According to r²SCAN, Zn11Zr3 (#71) has a reflectance dip wavelength of 430 nm and a reflectance at the local minimum of the reflection spectrum of 43 %.
According to r²SCAN, In2ScY4 (#166) has a mean atomic volume of 29 Å³/atom.
At the HSE06 level, F2ORb4 (#55) shows a calculated VBM–CBM gap of 3.0 eV.
At the r²SCAN level, Ag8Al3La3 (#12) shows a R(450 nm) of 54 %, a R(550 nm) of 60 %, a R(633 nm) of 61 % and a R(650 nm) of 60 %.
According to r2SCAN+rVV10, BaCuP (#63) has a heat of formation of -0.9 eV atom⁻¹.
At the r2SCAN+rVV10 level, Br6KNa3Rb2 (#12) shows an E_above_hull of 26 meV atom⁻¹, a cohesive energy of the solid of 3.11 eV atom⁻¹ and a calculated density of 3.32 g/cm^3.
At the r²SCAN level, Zr3TcZn2 (P4/mmm) shows an imaginary part of the dielectric constant due to interband transitions at 0.5 eV of 37, an imaginary part of the dielectric constant due to interband transitions at 0.75 eV of 26, an imaginary part of the dielectric constant due to interband transitions at 1 eV of 29, an imaginary part of the dielectric constant due to interband transitions at 1.25 eV of 23, an imaginary part of the dielectric constant due to interband transitions at 1.5 eV of 24 and an imaginary part of the dielectric constant due to interband transitions at 2 eV of 25.
According to r²SCAN, Ag2InMg2 (#15) has an imaginary part of the dielectric constant due to interband transitions at 3 eV of 9.3 and an imaginary part of the dielectric constant due to interband transitions at 5 eV of 2.0.
At the r²SCAN level, Ca2Cu2Si3 (Cmcm) shows a bulk modulus of 83 GPa.
At the r²SCAN level, Al2Pt9Ti (#123) shows an imaginary part of the dielectric constant due to interband transitions at 0.5 eV of 21, an imaginary part of the dielectric constant due to interband transitions at 0.75 eV of 31, an imaginary part of the dielectric constant due to interband transitions at 1 eV of 30, an imaginary part of the dielectric constant due to interband transitions at 1.25 eV of 35, an imaginary part of the dielectric constant due to interband transitions at 1.5 eV of 31 and an imaginary part of the dielectric constant due to interband transitions at 2 eV of 39.
At the r²SCAN level, PbPt2Yb2 (#127) shows an absorption cross section per unit volume of a small sphere in water from 400 to 700 nm of 17 μm²/μm³ and an absorption cross section per unit volume of a small sphere in water from 700 to 1350 nm of 5.2 μm²/μm³.
According to r²SCAN, Ba2PdZrO6 (Fm-3m) has a shear modulus of elasticity of 98.9 GPa, an elastic modulus (E) of 247 GPa, a Poisson ratio of 0.25, a calculated density of 6.87 g/cm^3, a K of 165 GPa and a universal anisotropy factor AU of 0.09.
According to r2SCAN+rVV10, C11H12N2O3S (P-1) has a ΔE(VB1–VB2) of 0.10 eV.
According to r²SCAN, ordered TiFeIrIn0.5Ga0.5 (#115) has a reflectance dip wavelength of 530 nm and a reflectance at the local minimum of the reflection spectrum of 46 %.
At the r²SCAN level, CuIn2Sr8 (#12) shows an EFG tensor eigenvalue Vzz for Cu of -0.40 ×10²¹ V/m², a (Vxx − Vyy)/Vzz at the Cu site of 0.53, an abs(CQ) for Cu of 2.15 MHz, a highest zero-field quadrupole resonance frequency of the Cu nuclei of 1.12 MHz, an EFG tensor eigenvalue Vzz for In of -8.19 ×10²¹ V/m² and a (Vxx − Vyy)/Vzz at the In site of 0.59.
At the r2SCAN+rVV10 level, Ag4MnTe4 (#121) shows a bulk modulus of 45 GPa.